LAK on r²SCAN geometries gives an O atom (bonded to 2 In and 2 Zn; 3.95 Å from the defect) at interstitial H (charge +1; as a hydroxyl; nearest metals In at 2.3 Å, Zn at 2.4 Å, Zn at 2.4 Å, Ga at 2.7 Å and In at 2.8 Å) in amorphous InGaZnO4 quenched at 3 K/ps (remark: such values missed their lab check; a learned potential made the glass; includes a lasting rearrangement of the glass) a ¹⁷O NMR quadrupolar coupling parameter C_Q of -2.07 MHz.